Relaxed structures from a DFT study of one CO2 molecule in amorphous GeS2

They can include metastable forms, forms that only their symmetry keeps from distorting, and reference structures, such as a clean host or a free molecule. Many lattices were held, and may come from another functional. Learned potentials proposed many of the starting structures, and made any amorphous part.

A cell of the film with one added CO2 (1 C, 34 Ge, 2 O and 68 S atoms), relaxed in r2SCAN+rVV10:
105
Lattice="14.9965 0.2922 0.1177 0.3114 13.8391 -0.1146 0.1406 -0.1104 13.7035" pbc="T T T"
S 11.942 0.403 0.248
Ge 11.657 5.324 0.434
S 3.356 3.683 0.468
S 12.598 10.485 0.522
Ge 1.778 1.714 0.573
S 1.599 10.125 0.688
S 8.547 2.004 0.939
S 6.227 5.523 0.957
S 2.951 0.074 1.273
S 9.637 5.596 1.291
Ge 12.366 12.464 1.445
Ge 14.939 4.865 1.545
Ge 10.37 0.972 1.723
S 0.094 2.378 1.843
Ge 4.78 4.346 2.153
S 4.969 8.908 2.174
Ge 9.298 3.635 2.273
S 12.966 5.526 2.252
S 14.313 12.699 2.538
S 10.471 12.796 2.575
S 1.438 5.647 2.694
Ge 5.998 6.998 2.66
S 6.09 12.282 2.785
S 5.114 2.288 2.919
S 14.24 8.876 2.903
S 8.377 9.308 2.946
S 11.063 2.579 3.111
Ge 6.356 10.17 3.385
S 7.89 7.496 3.784
S 7.994 4.357 3.918
S 4.562 5.751 3.858
Ge 14.24 10.911 3.873
Ge 0.306 7.064 4.021
Ge 6.686 2.661 4.466
S 7.863 0.786 4.605
Ge 6.589 13.087 4.818
S 12.291 11.129 4.907
S 0.994 11.155 4.978
S 12.083 7.319 5.234
S 1.993 7.704 5.334
S 13.837 6.376 5.576
S 6.043 10.076 5.61
S 4.702 13.743 5.811
S 7.539 11.439 5.984
Ge 12.326 9.341 6.226
S 1.375 1.304 6.294
S 5.948 3.41 6.438
Ge 1.013 9.419 6.355
S 12.918 2.498 6.614
S 9.526 3.087 6.58
S 10.362 9.879 7.148
S 2.773 4.551 7.234
S 14.102 9.318 7.604
Ge 7.629 2.647 7.692
S 9.336 6.38 7.672
Ge 14.596 1.574 7.783
S 2.494 10.257 7.765
Ge 11.128 2.331 7.912
Ge 5.126 0.108 8.038
Ge 2.259 2.5 7.965
S 14.441 13.278 8.143
S 7.323 0.508 8.206
S 10.518 0.31 8.545
Ge 9.866 8.329 8.639
S 4.525 7.287 8.753
Ge 2.989 5.705 9.123
S 5.374 12.046 9.088
S 3.922 1.605 9.167
S 0.451 2.547 9.28
Ge 2.84 8.654 9.269
Ge 9.361 5.067 9.465
S 1.261 7.079 9.509
Ge 12.677 13.538 9.546
S 7.599 3.722 9.639
S 11.332 3.913 9.573
S 7.938 8.906 9.571
S 11.663 8.033 9.909
Ge 14.8 11.275 10.338
S 12.399 11.517 10.308
S 8.747 12.391 10.727
S 3.259 4.239 10.792
S 12.977 1.417 10.881
S 3.164 9.951 11.048
Ge 6.503 12.589 11.01
O 5.998 5.978 11.315
Ge 8.306 10.281 11.308
Ge 10.933 2.375 11.583
S 9.228 5.837 11.561
Ge 10.613 7.582 11.8
C 6.36 6.873 11.97
S 14.902 8.98 12.025
S 1.854 1.388 12.145
S 5.458 0.514 12.152
S 6.299 10.667 12.17
S 15.088 12.61 12.319
Ge 3.596 13.31 12.466
O 6.721 7.761 12.64
Ge 2.06 8.781 12.577
Ge 2.537 5.12 12.722
S 9.684 9.352 12.782
S 0.353 4.896 12.924
S 12.452 3.461 13.038
S 3.413 7.092 13.195
S 12.265 7.173 13.195
Ge 14.803 10.778 13.451

A cell of the film with one added CO2 (1 C, 34 Ge, 2 O and 68 S atoms), relaxed in r2SCAN+rVV10:
105
Lattice="14.9965 0.2922 0.1177 0.3114 13.8391 -0.1146 0.1406 -0.1104 13.7035" pbc="T T T"
S 11.963 0.321 0.198
Ge 11.582 5.285 0.304
O 7.434 8.28 0.312
S 3.287 3.616 0.415
Ge 1.655 1.657 0.516
C 7.584 9.424 0.518
S 1.549 10.051 0.635
S 12.565 10.411 0.554
O 7.722 10.565 0.722
S 8.559 1.88 0.884
S 6.113 5.56 0.923
S 9.546 5.517 1.143
S 3.06 13.833 1.176
Ge 14.883 4.878 1.426
Ge 12.412 12.417 1.442
Ge 10.411 0.919 1.682
S 14.965 2.685 1.859
Ge 4.756 4.226 2.064
S 12.911 5.588 2.098
Ge 9.282 3.565 2.162
S 4.844 8.78 2.442
S 14.408 12.658 2.445
S 1.431 5.614 2.554
S 10.557 12.785 2.616
S 5.165 2.14 2.713
Ge 5.899 6.85 2.769
S 14.282 8.841 2.869
S 5.941 12.077 2.943
S 11.089 2.586 3.006
S 8.266 9.139 3.421
Ge 6.213 10.014 3.694
S 7.966 4.217 3.821
Ge 14.352 10.891 3.806
S 4.477 5.497 3.859
Ge 0.356 7.007 3.942
S 7.713 7.27 4.047
Ge 6.66 2.51 4.331
S 7.803 0.626 4.566
S 12.415 11.125 4.844
S 1.118 11.09 4.908
Ge 6.491 12.997 4.894
S 12.141 7.264 5.133
S 2.05 7.614 5.257
S 13.881 6.29 5.466
S 4.6 13.74 5.801
S 5.884 10.046 5.91
Ge 12.422 9.29 6.094
S 7.411 11.402 6.165
S 1.319 1.367 6.271
S 5.865 3.312 6.263
Ge 1.086 9.34 6.275
S 9.426 2.963 6.509
S 12.836 2.505 6.598
S 10.433 9.791 6.942
S 2.805 4.549 7.237
S 9.333 6.205 7.416
S 14.169 9.244 7.505
Ge 7.498 2.591 7.594
S 2.564 10.168 7.686
Ge 14.534 1.603 7.757
Ge 11.028 2.254 7.864
Ge 5.008 0.098 8.024
Ge 2.203 2.524 7.965
S 14.45 13.287 8.081
S 7.21 0.477 8.194
Ge 9.936 8.159 8.327
S 10.477 0.2 8.441
S 4.605 7.249 8.902
S 5.158 11.998 8.989
Ge 3.036 5.677 9.137
S 3.849 1.601 9.173
S 7.993 8.817 9.152
S 0.379 2.591 9.255
Ge 9.227 5.03 9.312
Ge 2.875 8.623 9.256
Ge 12.647 13.463 9.443
S 7.399 3.78 9.479
S 11.164 3.827 9.538
S 1.294 7.044 9.459
S 11.717 7.722 9.592
S 12.381 11.43 10.178
Ge 14.777 11.188 10.283
S 8.542 12.345 10.574
S 12.889 1.355 10.795
S 3.327 4.205 10.794
Ge 8.313 10.163 10.887
Ge 6.309 12.326 10.922
S 3.027 10.001 10.998
S 8.985 5.971 11.329
Ge 10.842 2.273 11.547
Ge 10.609 7.491 11.494
S 6.224 10.181 11.658
S 14.854 8.908 11.967
S 1.77 1.283 12.098
S 9.953 9.49 12.216
S 5.321 0.115 12.292
S 14.991 12.521 12.274
Ge 2.022 8.731 12.516
Ge 3.37 13.117 12.514
Ge 2.549 5.11 12.685
S 0.355 4.919 12.818
S 12.389 3.402 12.945
S 3.479 7.093 13.008
S 12.179 7.1 12.988
Ge 14.742 10.685 13.408

A cell of the film with one added CO2 (1 C, 34 Ge, 2 O and 68 S atoms), relaxed in r2SCAN+rVV10:
105
Lattice="14.6854 0.0583 -0.0755 0.0581 14.6414 -0.42 -0.0757 -0.42 13.9816" pbc="T T T"
Ge 13.582 11.743 -0.187
S 0.359 10.073 0.052
S 9.787 14.065 0.449
S 8.06 6.003 0.544
S 7.548 11.108 0.491
Ge 7.562 13.317 0.526
S 14.554 13.551 0.667
S 11.685 10.966 0.774
Ge 7.417 3.904 0.947
Ge 1.665 7.227 1.057
S 3.08 8.958 1.096
S 9.294 2.976 1.799
S 2.432 5.349 1.999
Ge 10.878 12.602 1.959
S 3.208 12.203 2.094
S 5.618 3.803 2.251
S 14.649 7.618 2.368
Ge 8.952 0.927 2.538
Ge 7.697 6.944 2.538
S 5.577 7.54 2.512
Ge 1.108 12.838 2.504
S 6.928 0.016 2.633
Ge 7.999 10.573 2.617
S 9.113 8.655 2.655
Ge 2.475 10.212 2.845
S 12.203 13.971 3.05
Ge 0.765 5.717 3.443
S 0.426 10.925 3.439
S 9.461 11.98 3.538
S 13.976 4.129 3.63
O 12.075 9.444 3.745
C 11.989 8.28 3.81
S 6.196 10.97 3.821
O 11.878 7.116 3.858
S 0.868 0.168 3.984
S 4.634 14.189 4.094
Ge 6.509 4.295 4.226
S 8.348 5.55 4.156
Ge 5.387 8.926 4.254
Ge 10.507 0.554 4.423
S 3.246 9.286 4.733
S 11.517 2.391 5.128
S 7.231 2.389 5.159
Ge 2.645 0.342 5.298
S 4.901 5.246 5.452
Ge 5.3 1.346 5.646
S 3.367 2.467 5.568
S 1.283 5.981 5.594
Ge 14.262 4.611 5.798
S 6.555 8.502 6.073
S 11.87 11.594 6.238
S 9.711 -0.137 6.389
S 10.325 8.273 6.539
S 14.062 8.592 6.544
S 12.372 5.373 6.679
Ge 6.181 6.426 6.836
S 0.214 2.703 6.924
S 2.219 14.13 6.871
Ge 12.257 9.481 7.012
Ge 11.31 1.292 7.094
S 8.185 5.62 7.396
S 4.817 11.649 7.358
S 13.202 0.179 7.525
S 5.897 0.573 7.631
Ge 4.291 13.813 7.685
S 8.664 11.091 7.782
Ge 12.546 12.847 7.899
S 3.121 10.917 8.253
Ge 9.604 9.16 8.409
Ge 11.904 4.405 8.646
S 14.6 12.14 8.561
S 10.521 2.632 8.656
S 5.352 6.596 8.9
Ge 0.657 3.391 8.991
S 2.225 4.998 9.107
S 11.628 9.629 9.3
Ge 7.538 6.324 9.4
S 11.066 13.597 9.418
Ge 9.216 12.382 9.47
S 7.472 13.772 9.62
S 10.743 5.933 9.696
Ge 12.699 7.324 9.796
S 4.08 13.99 9.912
S 1.517 1.601 10.019
S 5.102 2.882 10.009
S 8.334 8.312 10.033
S 13.595 4.158 10.084
Ge 3.569 11.847 10.258
S 0.486 9.049 10.379
Ge 0.11 11.241 10.678
Ge 3.337 4.018 10.779
S 5.381 10.729 10.979
S 8.039 4.931 11.065
Ge 6.889 12.335 11.212
S 8.908 11.387 11.479
Ge 6.116 4.008 11.625
S 12.962 11.887 11.733
S 1.896 2.62 11.773
S 1.922 12.014 11.756
S 12.429 7.693 12.145
S 4.416 5.337 12.245
Ge 14.508 8.29 12.304
S 1.146 6.46 12.887
S 6.257 13.675 12.9
S 6.747 2.426 13.09

A cell of the film with one added CO2 (1 C, 34 Ge, 2 O and 68 S atoms), relaxed in r2SCAN+rVV10:
105
Lattice="14.6854 0.0583 -0.0755 0.0581 14.6414 -0.42 -0.0757 -0.42 13.9816" pbc="T T T"
Ge 13.586 11.755 -0.198
S 0.342 10.071 0.059
S 9.807 14.116 0.43
S 8.107 6.077 0.534
S 7.555 11.154 0.498
Ge 7.58 13.362 0.51
S 14.564 13.57 0.636
O 12.528 5.165 0.701
S 11.717 10.994 0.836
Ge 7.451 3.983 0.938
Ge 1.565 7.236 1.128
S 3.033 8.926 1.118
C 11.865 5.726 1.481
S 9.318 3.038 1.801
Ge 10.893 12.671 1.951
S 2.384 5.369 2.051
S 3.21 12.207 2.071
S 5.633 3.885 2.213
O 11.195 6.282 2.263
Ge 8.97 0.983 2.522
Ge 7.769 7.026 2.535
S 5.643 7.628 2.482
S 14.606 7.658 2.515
Ge 1.114 12.859 2.48
S 6.941 0.082 2.599
Ge 8.028 10.617 2.624
S 9.194 8.733 2.693
Ge 2.468 10.227 2.845
S 12.219 14.051 3.028
S 0.425 10.962 3.443
Ge 0.768 5.748 3.54
S 9.471 12.06 3.528
S 13.965 4.168 3.719
S 6.237 11.023 3.846
S 0.878 0.194 3.954
S 4.639 14.232 4.066
Ge 6.507 4.363 4.196
S 8.356 5.6 4.151
Ge 5.413 8.979 4.247
Ge 10.516 0.609 4.42
S 3.269 9.324 4.731
S 7.217 2.447 5.128
S 11.525 2.429 5.167
Ge 2.646 0.369 5.281
S 4.883 5.3 5.409
Ge 5.292 1.393 5.619
S 3.351 2.499 5.553
S 1.354 5.933 5.681
Ge 14.29 4.614 5.888
S 6.543 8.533 6.087
S 11.862 11.592 6.138
S 13.998 8.549 6.235
S 9.714 -0.117 6.371
S 10.273 8.267 6.389
S 12.427 5.419 6.782
Ge 6.158 6.45 6.822
Ge 12.222 9.433 6.809
S 2.227 14.141 6.849
S 0.191 2.685 7.001
Ge 11.319 1.285 7.11
S 4.842 11.678 7.343
S 8.147 5.607 7.382
S 13.203 0.147 7.518
S 5.894 0.623 7.607
S 8.674 11.08 7.716
Ge 4.304 13.842 7.658
Ge 12.537 12.795 7.839
S 3.138 10.948 8.223
Ge 9.612 9.132 8.296
S 14.561 12 8.488
S 10.521 2.607 8.684
Ge 11.898 4.385 8.701
S 5.326 6.616 8.887
Ge 0.62 3.368 9.074
S 11.665 9.583 9.134
S 2.175 4.99 9.181
Ge 7.512 6.345 9.376
Ge 9.211 12.342 9.429
S 11.073 13.539 9.375
S 7.475 13.744 9.569
S 10.729 5.945 9.695
Ge 12.694 7.315 9.769
S 8.343 8.335 9.95
S 4.105 14.016 9.889
S 5.092 2.904 10.031
S 1.504 1.581 10.081
S 13.557 4.118 10.173
Ge 3.562 11.881 10.232
S 0.546 9.019 10.416
Ge 0.097 11.208 10.65
Ge 3.319 4.01 10.828
S 5.354 10.754 10.992
S 8.016 4.989 11.067
Ge 6.892 12.339 11.191
S 8.9 11.369 11.448
Ge 6.108 4.043 11.636
S 12.944 11.842 11.709
S 1.883 12.08 11.694
S 1.907 2.591 11.834
S 12.374 7.776 12.096
S 4.395 5.342 12.282
Ge 14.472 8.287 12.316
S 6.295 13.714 12.866
S 1.015 6.415 12.972
S 6.803 2.479 13.09

A cell of the film with one added CO2 (1 C, 34 Ge, 2 O and 68 S atoms), relaxed in r2SCAN+rVV10:
105
Lattice="14.6854 0.0583 -0.0755 0.0581 14.6414 -0.42 -0.0757 -0.42 13.9816" pbc="T T T"
Ge 13.616 11.885 -0.137
S 0.457 10.273 0.038
S 7.644 11.102 0.536
S 8.073 5.999 0.597
Ge 7.657 13.303 0.648
S 9.881 14.059 0.564
S 14.543 13.705 0.744
S 11.811 10.997 0.914
Ge 7.474 3.89 0.964
Ge 1.609 7.403 1.149
S 3.069 9.1 1.19
S 9.318 2.96 1.894
S 2.386 5.52 2.082
Ge 10.939 12.607 2.092
S 5.649 3.681 2.232
S 3.155 12.36 2.242
S 7.123 14.521 2.437
S 5.55 7.561 2.469
S 14.625 7.832 2.501
Ge 9.021 0.911 2.639
Ge 7.662 6.937 2.583
Ge 1.038 12.983 2.622
Ge 8.031 10.549 2.682
S 9.116 8.618 2.767
Ge 2.428 10.352 2.937
S 12.245 13.97 3.217
Ge 0.734 5.911 3.531
S 0.362 11.038 3.504
S 9.516 11.919 3.64
S 13.883 4.37 3.659
S 4.266 0.548 3.81
S 6.191 10.971 3.835
S 0.709 0.267 4.2
Ge 6.452 4.227 4.241
S 8.277 5.499 4.183
Ge 5.336 8.932 4.227
Ge 10.563 0.609 4.527
S 3.218 9.336 4.776
S 11.542 2.482 5.177
Ge 2.635 0.276 5.312
S 7.169 2.427 5.38
S 4.81 5.177 5.424
Ge 5.312 1.204 5.663
S 1.288 6.054 5.688
Ge 14.211 4.745 5.835
S 6.587 8.387 5.961
S 2.615 13.025 6.03
S 11.847 11.719 6.198
S 6.275 14.124 6.343
S 10.243 8.431 6.423
S 13.987 8.687 6.42
S 9.758 -0.012 6.51
S 3.428 1.908 6.675
S 12.325 5.521 6.705
Ge 6.115 6.36 6.789
S 0.074 2.769 6.889
Ge 12.194 9.58 6.908
Ge 11.372 1.423 7.166
Ge 4.485 13.154 7.25
S 8.132 5.618 7.41
S 13.238 0.256 7.562
S 4.983 11.006 7.635
S 8.632 11.266 7.723
Ge 12.53 12.928 7.891
Ge 9.532 9.289 8.311
S 3.162 10.572 8.494
S 14.553 12.146 8.525
Ge 11.91 4.587 8.695
S 10.614 2.752 8.756
S 5.269 6.588 8.851
Ge 0.577 3.349 8.977
S 2.375 4.686 9.014
S 11.555 9.761 9.216
S 4.007 13.984 9.287
Ge 7.466 6.427 9.367
S 11.06 13.676 9.424
Ge 9.167 12.517 9.451
S 7.447 13.95 9.635
S 10.745 6.118 9.732
Ge 12.687 7.542 9.795
S 1.146 1.397 9.898
S 5.415 2.742 9.869
S 8.181 8.479 9.888
S 13.675 4.427 10.061
Ge 3.512 12.009 10.195
S 0.54 9.232 10.44
Ge 3.478 3.604 10.606
Ge 0.087 11.413 10.702
S 8.008 5.15 11.108
S 5.29 11.08 11.213
Ge 6.915 12.573 11.294
S 8.875 11.502 11.449
S 2.038 2.193 11.574
Ge 6.226 3.94 11.565
O 3.71 8.338 11.627
S 1.87 12.398 11.655
S 12.945 12.033 11.788
C 4.807 8.105 11.952
S 12.432 7.929 12.148
S 4.321 4.909 12.223
O 5.907 7.873 12.28
Ge 14.531 8.455 12.345
S 7.034 2.437 13.028
S 1.077 6.583 12.993
S 6.434 13.859 13.076

A cell of the film with one added CO2 (1 C, 34 Ge, 2 O and 68 S atoms), relaxed in r2SCAN+rVV10:
105
Lattice="14.6854 0.0583 -0.0755 0.0581 14.6414 -0.42 -0.0757 -0.42 13.9816" pbc="T T T"
Ge 13.615 11.762 -0.183
S 0.385 10.088 0.058
S 7.64 11.132 0.494
Ge 7.64 13.34 0.527
S 9.866 14.089 0.471
S 8.153 6.055 0.553
S 14.584 13.58 0.655
Ge 7.474 3.965 0.936
S 11.768 10.98 0.87
Ge 1.599 7.25 1.138
S 3.068 8.939 1.13
S 9.346 2.998 1.768
Ge 10.935 12.649 1.992
S 2.399 5.376 2.062
S 3.227 12.215 2.083
S 5.657 3.857 2.213
Ge 9.005 0.959 2.543
Ge 7.768 7.002 2.543
S 5.648 7.609 2.472
S 14.633 7.677 2.511
Ge 1.133 12.866 2.499
S 6.99 0.031 2.636
Ge 8.075 10.597 2.628
S 9.211 8.692 2.714
Ge 2.487 10.234 2.856
S 12.256 14.031 3.075
Ge 0.773 5.765 3.543
S 0.446 10.966 3.458
S 9.517 12.016 3.565
S 13.956 4.199 3.723
S 6.26 11.013 3.813
S 0.903 0.196 3.98
S 4.667 14.217 4.08
Ge 6.525 4.337 4.201
S 8.372 5.577 4.155
Ge 5.431 8.976 4.229
Ge 10.551 0.603 4.442
S 3.296 9.333 4.739
S 7.245 2.43 5.138
S 11.544 2.433 5.186
Ge 2.677 0.356 5.299
S 4.905 5.289 5.406
Ge 5.324 1.373 5.636
S 3.386 2.485 5.573
S 1.371 5.94 5.683
Ge 14.306 4.624 5.89
S 6.591 8.526 6.048
S 11.92 11.604 6.15
S 14.037 8.552 6.273
S 9.739 -0.118 6.393
S 10.308 8.294 6.397
S 12.446 5.426 6.8
Ge 6.18 6.456 6.805
Ge 12.264 9.447 6.834
S 2.264 14.125 6.867
S 0.216 2.695 6.997
Ge 11.338 1.291 7.129
S 8.166 5.621 7.387
S 4.88 11.668 7.383
S 13.232 0.167 7.529
S 5.931 0.611 7.623
S 8.723 11.12 7.715
Ge 4.339 13.833 7.684
Ge 12.578 12.811 7.854
Ge 9.641 9.163 8.299
S 3.175 10.946 8.267
S 14.606 12.038 8.513
S 10.525 2.62 8.695
Ge 11.907 4.4 8.719
S 5.334 6.649 8.862
Ge 0.63 3.371 9.075
S 2.17 5.007 9.191
S 11.693 9.598 9.153
Ge 7.517 6.382 9.368
Ge 9.249 12.377 9.437
S 11.12 13.56 9.388
S 7.504 13.767 9.579
S 10.748 5.968 9.707
Ge 12.723 7.327 9.782
S 8.352 8.37 9.938
S 4.136 14.028 9.912
S 5.109 2.939 10.014
S 1.534 1.584 10.068
S 13.563 4.092 10.185
Ge 3.594 11.893 10.27
S 0.572 9.042 10.418
Ge 0.126 11.229 10.669
Ge 3.329 4.023 10.825
S 5.392 10.782 11.039
S 8.017 5.043 11.071
Ge 6.937 12.366 11.207
S 8.944 11.39 11.447
Ge 6.117 4.078 11.626
S 12.97 11.861 11.727
S 1.91 12.093 11.725
S 1.936 2.583 11.827
S 12.412 7.783 12.107
O 9.896 0.902 12.195
C 10.189 2.034 12.247
O 10.487 3.162 12.309
S 4.395 5.357 12.284
Ge 14.508 8.302 12.319
S 6.366 13.733 12.896
S 1.059 6.434 12.977
S 6.817 2.498 13.067

A cell of the film with one added CO2 (1 C, 34 Ge, 2 O and 68 S atoms), relaxed in r2SCAN+rVV10:
105
Lattice="14.6854 0.0583 -0.0755 0.0581 14.6414 -0.42 -0.0757 -0.42 13.9816" pbc="T T T"
Ge 13.555 11.767 -0.23
S 0.34 10.107 0.023
C 10.498 7.73 0.112
S 9.77 14.092 0.446
S 7.564 11.113 0.495
Ge 7.551 13.324 0.531
S 7.883 6.044 0.56
S 14.497 13.603 0.605
O 11.219 7.11 0.79
S 11.707 10.986 0.833
Ge 7.327 3.926 0.969
Ge 1.582 7.291 1.089
S 3.027 8.999 1.116
S 9.226 3.016 1.799
S 2.366 5.416 2.016
Ge 10.85 12.642 1.96
S 3.141 12.259 2.059
S 5.529 3.792 2.273
S 14.578 7.705 2.419
Ge 8.921 0.961 2.537
S 5.503 7.592 2.542
Ge 1.042 12.903 2.459
S 6.914 0.016 2.643
Ge 7.618 6.989 2.577
Ge 7.963 10.599 2.639
S 9.056 8.678 2.822
Ge 2.407 10.279 2.839
S 12.174 14.018 3.045
S 0.352 10.999 3.409
Ge 0.715 5.804 3.469
S 9.443 12.004 3.544
S 13.905 4.23 3.634
S 6.147 11.031 3.815
S 0.811 0.229 3.952
S 4.571 14.238 4.038
Ge 6.434 4.311 4.237
S 8.275 5.557 4.155
Ge 5.317 8.997 4.267
Ge 10.487 0.607 4.42
S 3.178 9.382 4.741
S 11.502 2.438 5.13
S 7.176 2.413 5.164
Ge 2.587 0.371 5.275
S 4.842 5.273 5.472
Ge 5.245 1.362 5.629
S 3.314 2.487 5.597
S 1.295 5.983 5.615
Ge 14.243 4.651 5.802
S 6.474 8.55 6.091
S 13.937 8.612 6.144
S 11.82 11.67 6.108
S 9.683 -0.077 6.385
S 10.224 8.328 6.358
S 12.37 5.437 6.688
Ge 12.177 9.504 6.748
Ge 6.132 6.461 6.84
S 2.174 14.1 6.826
S 0.155 2.719 6.909
Ge 11.296 1.334 7.095
S 8.138 5.646 7.382
S 4.785 11.646 7.375
S 13.173 0.198 7.53
S 5.859 0.559 7.594
S 8.639 11.126 7.714
Ge 4.247 13.812 7.653
Ge 12.488 12.847 7.833
Ge 9.589 9.178 8.28
S 3.086 10.93 8.275
S 14.509 12.028 8.453
Ge 11.9 4.449 8.642
S 10.52 2.674 8.665
S 5.332 6.651 8.916
Ge 0.643 3.41 8.966
S 2.24 4.993 9.053
S 11.657 9.644 9.076
Ge 7.525 6.381 9.385
Ge 9.166 12.38 9.435
S 11.024 13.585 9.374
Ge 12.754 7.391 9.617
S 7.421 13.769 9.595
S 10.77 6.023 9.652
S 4.062 14.03 9.879
S 1.5 1.609 9.975
S 5.155 2.931 9.968
S 8.358 8.369 9.955
S 13.606 4.215 10.069
Ge 3.515 11.904 10.265
S 0.647 9.102 10.356
Ge 0.075 11.261 10.619
Ge 3.357 4.024 10.727
S 5.305 10.775 11.03
S 8.035 5.033 11.087
Ge 6.855 12.351 11.209
S 8.867 11.386 11.447
Ge 6.121 4.064 11.611
S 1.928 2.618 11.723
S 12.899 11.827 11.674
S 1.816 12.175 11.694
S 12.495 7.816 11.94
S 4.39 5.356 12.213
Ge 14.572 8.34 12.237
S 1.112 6.481 12.912
S 6.267 13.708 12.903
S 6.715 2.472 13.081
O 9.681 7.932 13.433

A cell of the film with one added CO2 (1 C, 34 Ge, 2 O and 68 S atoms), relaxed in r2SCAN+rVV10:
105
Lattice="14.6854 0.0583 -0.0755 0.0581 14.6414 -0.42 -0.0757 -0.42 13.9816" pbc="T T T"
Ge 13.603 11.721 -0.171
S 0.383 10.06 0.085
S 9.839 14.085 0.49
S 8.23 6.007 0.617
S 7.503 11.171 0.57
Ge 7.602 13.37 0.567
S 14.564 13.542 0.673
S 11.727 10.955 0.853
Ge 7.519 3.929 0.979
Ge 1.619 7.231 1.149
S 3.075 8.93 1.15
S 9.374 2.998 1.868
Ge 10.924 12.626 1.992
S 2.428 5.361 2.074
S 3.22 12.195 2.112
S 5.673 3.848 2.214
S 5.662 7.612 2.479
S 14.644 7.645 2.515
Ge 1.12 12.838 2.517
Ge 9.016 0.95 2.592
Ge 7.779 6.997 2.57
S 6.976 0.078 2.664
S 9.204 8.705 2.698
Ge 8.046 10.6 2.674
Ge 2.485 10.211 2.884
S 12.254 13.995 3.081
S 0.44 10.938 3.482
Ge 0.798 5.741 3.55
S 9.506 12.021 3.577
S 13.992 4.164 3.724
S 6.264 10.988 3.912
S 0.886 0.173 3.992
S 4.655 14.209 4.083
Ge 6.523 4.326 4.208
S 8.363 5.582 4.193
Ge 5.428 8.94 4.269
Ge 10.565 0.564 4.48
S 3.288 9.293 4.761
S 7.232 2.423 5.159
S 11.58 2.396 5.193
Ge 2.663 0.338 5.308
S 4.888 5.268 5.397
Ge 5.307 1.364 5.644
S 3.365 2.468 5.588
S 1.382 5.926 5.693
Ge 14.318 4.607 5.89
S 6.556 8.482 6.108
S 11.953 11.633 6.151
S 10.358 8.328 6.297
S 14.088 8.573 6.275
S 9.764 -0.121 6.444
S 12.445 5.421 6.758
Ge 6.166 6.393 6.825
Ge 12.307 9.47 6.803
S 2.253 14.097 6.872
S 0.216 2.688 7.021
Ge 11.366 1.299 7.159
S 8.155 5.533 7.372
S 4.873 11.651 7.416
S 13.249 0.174 7.603
S 5.919 0.594 7.627
S 8.745 11.147 7.669
Ge 4.328 13.819 7.694
Ge 12.578 12.813 7.891
Ge 9.657 9.167 8.192
S 3.165 10.936 8.301
S 14.593 11.997 8.526
S 10.56 2.648 8.709
Ge 11.926 4.435 8.7
S 5.334 6.53 8.892
Ge 0.662 3.385 9.087
S 11.677 9.602 9.116
S 2.261 4.96 9.185
Ge 7.536 6.322 9.347
Ge 9.232 12.344 9.443
S 11.098 13.54 9.422
S 7.493 13.741 9.598
S 10.768 6.016 9.679
Ge 12.758 7.363 9.75
S 8.185 8.433 9.681
S 4.129 14.031 9.92
S 1.508 1.578 10.095
S 5.204 2.894 10.056
S 13.603 4.196 10.161
Ge 3.579 11.903 10.297
S 0.642 9.041 10.441
Ge 0.134 11.216 10.689
Ge 3.405 3.975 10.832
S 8.088 5.053 11.087
S 5.356 10.783 11.094
Ge 6.917 12.351 11.233
S 8.912 11.347 11.452
Ge 6.192 4.063 11.661
S 12.961 11.806 11.735
S 1.889 12.129 11.744
S 1.979 2.571 11.839
S 12.457 7.78 12.08
S 4.451 5.323 12.296
Ge 14.55 8.284 12.323
O 6.938 8.091 12.588
C 8.094 8.15 12.771
S 6.36 13.749 12.906
S 1.094 6.414 12.985
O 9.241 8.212 12.98
S 6.915 2.482 13.086
